DFT results

Within PBEsol on r²SCAN geometries, the (0001) lamella of four cubic-stacked layers in hexagonal silicon carbide (P6_3mc, #186) (two-interface total) (remark: not checked against measurements) is found to have a planar fault energy of -43.8 mJ/m².

The I2 stacking fault on (0001) in hexagonal zinc oxide (P6_3mc, #186) (normal strain of +3% across the plane (positive = tensile), σ⊥ held at the resulting value and its work included) was studied in r²SCAN (remark: not checked against measurements), where its planar fault energy equals 54.1 mJ/m².

Within r²SCAN, the four-layer ABAB-stacked (hexagonal) inclusion on (111) in cubic gallium phosphide (F-43m, #216) (two-interface total) (remark: not checked against measurements) is found to have a planar fault energy of 97.8 mJ/m² and an unrelaxed fault energy of 102 mJ/m².